Formula & Symmetry & Case & Method & Remark & Result \\
\hline
β-trisilicon tetranitride & No. 176 & vanadium on the silicon site, -1 charge state, spin-1, near-Cs symmetry & DD-PBE0 on HSE06 geometries & - & total spin population on the N atoms 0.13 electrons; total spin population on the Si atoms 0.06 electrons; total spin population on the V atoms 1.81 electrons \\
rutile tin(IV) oxide & - & complex of nitrogen on the oxygen site and antimony on the tin site, charge state +1, total spin 1/2, point group approx. Cs & DD-PBE0 on HSE06 geometries & - & total spin population on the N atoms 0.93 electrons; total spin population on the O atoms 0.09 electrons; total spin population on the Sb atoms -0.01 electrons; total spin population on the Sn atoms -0.01 electrons \\
cubic yttrium sesquioxide & - & complex of nitrogen on the oxygen site and an yttrium vacancy, q = -3, S = 1/2, 6-fold coordinated Y site with a mean O–Y distance of 2.28 Å, approximate C1 symmetry & DD-PBE0 on HSE06 geometries & - & total spin population on the N atoms 0.91 electrons; total spin population on the O atoms 0.07 electrons; total spin population on the Y atoms 0.02 electrons \\
sinoite (disilicon dinitride oxide) & - & scandium on the silicon site, Q = +1, S = 1, ~C1 & PBEsol on HSE06 geometries & - & total spin population on the N atoms 1.76 electrons; total spin population on the O atoms 0.25 electrons; total spin population on the Sc atoms -0.01 electrons; total spin population on the Si atoms 0.01 electrons \\
elemental silicon & - & complex of nitrogen on a lattice site and sulfur on a lattice site, q = 0, S = 1/2, approximately C_3v symmetry & DD-PBE0 on HSE06 geometries & the cell is far too small for this state; sensitive to the k-mesh & total spin population on the N atoms 0.02 electrons; total spin population on the S atoms 0.03 electrons; total spin population on the Si atoms 0.96 electrons \\